compound & space group & experiment & theory & average unscreened plasma frequency [eV] \\
\hline
Heusler Fe$_{2}$CrAl & - & - & r2SCAN, from the Fermi surface & 3.45 \\
LiHf$_{2}$Al$_{3}$ & R-3m, rhombohedral & - & r2SCAN, from the Fermi surface & 2.93 \\
GdCu$_{3}$Al$_{2}$ & Cmmm, orthorhombic & - & r2SCAN, from the Fermi surface & 4.98 \\
LuThIr4 & F-43m & - & r2SCAN, from the Fermi surface & 3.48 \\
Nd3Ni6Ga2 & Im-3m & - & r2SCAN, from the Fermi surface & 2.04 \\
TiRh3 & Pm-3m & - & r2SCAN, from the Fermi surface & 6.09 \\
TcCuAl$_{2}$ & P4/mmm, tetragonal & - & r2SCAN, from the Fermi surface & 5.04 \\
B2 ScRh & - & - & r2SCAN, from the Fermi surface & 4.55 \\
MnCo$_{4}$Ge$_{6}$ & I-42m, tetragonal & - & r2SCAN, from the Fermi surface & 2.80 \\
Ni$_{2}$Si & P-62m, hexagonal & Ni2Si (Pnma): plasma energy 2.4 eV (optical) & r2SCAN, from the Fermi surface & 4.02 \\